Compound	Space group	Theory	Result
B2 C1 Ce1 Ni2	I4/mmm	r²SCAN	local magnetic moment on Ce 0.48 μB; local magnetic moment on Ni -0.05 μB
chromium tin oxide (CrSnO4)	C2/m	r2SCAN+U	local magnetic moment on Cr 1.81 μB
Hf4CoGe	P4/mcc	r²SCAN	local magnetic moment on Co 0.11 μB
Mn-Ni-Al compound MnNi6Al	P4/mmm	r²SCAN	local magnetic moment on Mn 3.51 μB; local magnetic moment on Al -0.04 μB